Simulation summary

Task: estimate the RPBE//r2SCAN+rVV10 result for the etch step *MoI + *I → MoI2(g) (the Mo is an adatom, and takes I from the terrace) on Mo(110) with 0.9 I per nm² on its terrace (1.12 nm² cell) (remark: not checked against measurements).
Answer: reaction energy excluding product desorption 0.09 eV

Task: estimate the RPBE//rev-vdW-DF2 result for Ru(tmm)(CO)<sub>3</sub>* dissociation to Ru(CO)<sub>3</sub>* + tmm* on the (10-15) facet of ruthenium (tmm: trimethylenemethane) (remark: this method puts whole depositions too far uphill).
Answer: energy of reaction with all species adsorbed separately -1.05 eV

Q: What does optB88-vdW//r2SCAN+rVV10 give for the reaction O-H* + MoCl5 → O-MoCl4* + HCl at a full inhibitor layer of bis(dimethylamino)dimethylsilane (bound by SiMe2(NMe2)2 + H* → SiC4H12N* + C2H7N; 0.7 per nm²) on methylated amorphous SiO2 (a model of SiOCH), with 2.8 Si-CH3 and 1.4 OH per nm² (1.45 nm² cell) (remark: not checked against measurements; one patch of a glass that a learned potential made; the slab may have a lower form)?
A: The ΔE, separated reactants → adsorbed products is 0.42 eV and the energy of the separated products relative to the separated reactants is 0.75 eV.

Q: What does RPBE//rev-vdW-DF2 give for O atom transfer from adsorbed MoOBr to the Si-terminated Mo<sub>3</sub>Si(110) surface, leaving MoBr* (remark: this method puts whole depositions too far uphill)?
A: The energy of reaction with all species adsorbed separately is 0.29 eV.